Computed values

## cubic Y2O3, titanium dopant on an yttrium site (TiY), charge 0, spin 1/2, on the Y site with 6 O at a mean 2.28 Å, about S6 symmetry, nucleus: Y with 6 O at 2.25 to 2.32 Å, 3.46 Å from the atom with the most spin, mean of 6 alike
hybrid DFT (HSE06) results
remark: hardly checked against measurements for such a metal; the isotropic part lacks core polarization
principal ⁸⁹Y hyperfine value (smallest in size): -0.92 MHz
principal ⁸⁹Y hyperfine value (middle in size): -1.05 MHz
principal ⁸⁹Y hyperfine value (largest in size): -1.30 MHz